{"formula": "Ta4RhPt3", "sg": "C2/m", "xc": "r²SCAN", "average Bader volume of Ta [Å3]": 13.5, "average Bader volume of Rh [Å3]": 16.7, "average Bader volume of Pt [Å3]": 19.0}
{"formula": "La4Co3C5", "sg": "C2/m", "xc": "r²SCAN", "remark": "metallic, and in good metals electrons carry most of the heat", "bulk modulus divided by modulus of rigidity": 2.99, "speed of longitudinal sound waves [km/s]": 4.54, "shear sound velocity [km/s]": 2.18, "Debye sound velocity v_D [km/s]": 2.46, "Debye characteristic temperature [K]": 284, "minimum lattice thermal conductivity κ_min [W m-1 K-1]": 0.75}
{"formula": "cesium lithium bismuth iodide (CsLi2BiI6)", "sg": "R-3, #148", "xc": "r2SCAN+rVV10 shifted to the HSE06 gap", "refractive index in the long-wavelength limit": 2.07, "high-frequency dielectric constant": 4.27, "n at 589 nm": 2.20, "optical anisotropy Δn in the long-wavelength limit": 0.059, "birefringence Δn at 589 nm": 0.086, "constringence": 10}
{"formula": "aluminum carbide (Al2C)", "sg": "P6_3/mmc, #194", "xc": "r²SCAN", "elastic shear modulus [GPa]": 102, "modulus of elasticity in tension [GPa]": 243, "Poisson ratio": 0.19, "ρ [g/cm³]": 2.78, "bulk modulus [GPa]": 131, "universal anisotropy index A^U": 1.1}
{"formula": "copper magnesium aluminum oxide (CuMg14AlO16)", "sg": "P4/mmm, #123", "xc": "r²SCAN", "elastic shear modulus [GPa]": 121, "modulus of elasticity in tension [GPa]": 292, "Poisson ratio": 0.21, "ρ [g/cm³]": 3.83, "bulk modulus [GPa]": 167, "universal anisotropy index A^U": 0.21}
{"formula": "Pd-Au-Zn compound Pd3Au2Zn2", "sg": "C2/m, #12", "xc": "r²SCAN", "compression modulus [GPa]": 148}
{"formula": "Ti2CrMnIr2Al2", "sg": "P-4m2", "xc": "r²SCAN", "elastic tensor component C11 [GPa]": 387, "elastic tensor component C12 [GPa]": 95.2, "elastic tensor component C13 [GPa]": 131, "elastic tensor component C33 [GPa]": 332, "elastic tensor component C44 [GPa]": 148, "elastic tensor component C66 [GPa]": 110}
{"formula": "lithium manganese oxide (LiMn2O4)", "sg": "C2/m, #12", "xc": "r2SCAN+U shifted to the HSE06 gap", "refractive index in the long-wavelength limit": 2.25, "high-frequency dielectric constant": 5.05, "n at 589 nm": 2.40, "optical anisotropy Δn in the long-wavelength limit": 0.184, "birefringence Δn at 589 nm": 0.191, "direct optical absorption onset E_onset at 1 μm⁻¹ [eV]": 2.47}